Computed values

1. CaIn3Pt (Pnma): r2SCAN electrons per atom (filled shells, Pt 5d) 9.1, band centre from the Fermi level (filled shells, Pt 5d) -3.54 eV, electrons per atom (filled shells, In 5s) 1.2, band centre from the Fermi level (filled shells, In 5s) -5.71 eV, electrons per atom (filled shells, In 5p) 2.3, band centre from the Fermi level (filled shells, In 5p) -3.08 eV
2. GaNbTi2 (Cmcm): r2SCAN electrons per atom (filled shells, Ti 3d) 2.9, band centre from the Fermi level (filled shells, Ti 3d) -1.31 eV, electrons per atom (filled shells, Nb 4d) 4.5, band centre from the Fermi level (filled shells, Nb 4d) -1.49 eV, electrons per atom (filled shells, Ga 4s) 1.2, band centre from the Fermi level (filled shells, Ga 4s) -6.84 eV
3. C9H12N2O4 (Cc): r2SCAN+rVV10 electrons per atom (filled shells, C 2p) 2.6, band centre from the valence band top (filled shells, C 2p) -4.39 eV, electrons per atom (filled shells, H 1s) 0.7, band centre from the valence band top (filled shells, H 1s) -5.93 eV, electrons per atom (filled shells, O 2p) 4.7, band centre from the valence band top (filled shells, O 2p) -3.06 eV
4. BaBiPt2Sn (P21/m): r2SCAN+rVV10 electrons per atom (filled shells, Sn 5p) 2.9, band centre from the Fermi level (filled shells, Sn 5p) -3.13 eV, electrons per atom (filled shells, Bi 6s) 1.8, band centre from the Fermi level (filled shells, Bi 6s) -11.35 eV, electrons per atom (filled shells, Bi 6p) 3.6, band centre from the Fermi level (filled shells, Bi 6p) -3.46 eV